First-principles data

According to r²SCAN, niobium indium carbide MAX phase has a magnetic moment per atom of 0.0 μB/atom.
At the r2SCAN+rVV10 level, La5C2I9 (space group #45) shows a magnetic moment per atom of 0.0 μB/atom.
At the HSE06 level, LiMgInO3 (space group Imm2) shows a magnetic moment per atom of 0.0 μB/atom.
At the PBE level, TaMn2 (space group #227) shows a magnetic moment per atom of 0.5 μB/atom.
At the r²SCAN level, NbWC (space group P4/nmm) shows a magnetic moment per atom of 0.0 μB/atom.
At the r²SCAN level, TmMn6Fe6 (space group Cm) (remark: 4f moments left out) shows a magnetic moment per atom of 1.0 μB/atom.
At the optB86b-vdW level, NbBr4 (space group C2/m) shows a magnetic moment per atom of 0.0 μB/atom.
At the r2SCAN+rVV10 level, SrAl4Te7 (space group #31) shows a magnetic moment per atom of 0.0 μB/atom.